Simulation summary

W2AuAl5 (P4/mmm) by PBE => density of states within about 0.4 eV of the Fermi level 0.290 states/eV per atom
HfZrTa2S8 (P2/m) by PBE+D3(BJ) => density of states within about 0.4 eV of the Fermi level 0.350 states/eV per atom
Al5In3P4As4 (P1) by RPBE => calculated band gap 1.5 eV
Bi₂SSeTe (R3m) by PBE+D3(BJ) => lattice constant a 4.191 Å, lattice constant c 28.55 Å, density 7.530 g/cm³, mean distance to the nearest neighbour 2.896 Å, mean spacing of the layers 9.518 Å